Formula  Space group  Case  Functional  Remark  Result
TiCo6Ge6  P6/mmm, #191  uniaxially strained by -2.25% along [0001]  r2SCAN meta-GGA  -  mean transverse normal strain 0.731 %
ordered InP0.5As0.5  P-4m2, #115  -  PET-OMAD-S+D3(BJ) (machine-learned potential)  -  lowest optical-branch frequency at the BZ center (negative for an imaginary mode) 54.13 1/cm
WPt5  P4/mmm, #123  in the CrPt5 lattice  r2SCAN meta-GGA  -  average nearest-neighbor distance 2.741 Å; mean distance d_avg of the 12 nearest atoms from the W site 2.734 Å
V2ReS3Se3  Cm, #8  in the Mo2ReS3Se3 lattice  GGA-PBEsol  -  magnetization M 0.08 Bohr magnetons per atom
HgZn3S3Te  R3m  -  DFT-LDA  doubtful: it includes the strain energy of another functional's geometry  ΔE_f -0.53 eV/atom
Mg2CuScS4  I-42m, #121  -  MACE-MPA-0 (machine-learned potential)  -  C44 24.43 GPa; Voigt-Reuss-Hill Poisson ratio ν_VRH 0.371; aggregate compressional wave velocity V_P 5.532 km s⁻¹; speed of sound (shear waves, polycrystal) 2.502 km s⁻¹; θ_D from elastic constants 298.2 K
GePBr  P63mc, #186  -  CHGNet 0.3.0+D3(BJ) (machine-learned potential)  doubtful: it relaxed to a cell whose proportions differ from the given one's by over 8%  lowest optical-branch frequency at the BZ center (negative for an imaginary mode) 16.98 1/cm
RaHg2P2  P-3m1  -  PET-MAD-S 1.6 (machine-learned potential)  -  C11 85.20 GPa; C12 29.92 GPa; C13 32.40 GPa; C33 68.60 GPa; C44 -19.31 GPa
Co3Cu  P-6m2  -0.8% biaxial strain in the (0001) plane  GGA-PBEsol  -  magnetization M 1.16 Bohr magnetons per atom
Cd5S4Se  R3m  -0.5% biaxial strain in the (0001) plane  PET-OMAD-S (machine-learned potential)  -  energy relative to the unstrained structure 0.396 meV/atom; ⟨σ_∥⟩ (tension positive) -0.486 GPa
Sn2GeC  I-42d  -  SevenNet-0 (machine-learned potential)  without LO-TO splitting  highest phonon wavenumber at q = 0 (without LO–TO splitting) 505 1/cm
FeCo4In5  P4/mmm, #123  uniaxial ε_[110] = +1.6%, ε_⊥ = 0  SevenNet-l3i5 (machine-learned potential)  -  energy relative to the unstrained structure 2.391 meV/atom; stress along the uniaxial loading direction (positive for tension) 3.021 GPa